DFT results

PBE0-D3(BJ)//ωB97X-D3(BJ) run on fragmentation of gaseous Re(OH)₂ into Re(OH) and OH⁻ upon electron capture (remark: not checked against measurements; a ground state's spin is unsure) finished: thermochemical threshold energy at 0 K = 2.95 eV
r2SCAN-D4//ωB97X-D3(BJ) run on electron-impact fragmentation of TaF₃ gas into the cation TaF₂⁺ and the atomic anion F⁻ (remark: not checked against measurements) finished: thermochemical threshold energy at 0 K = 11.21 eV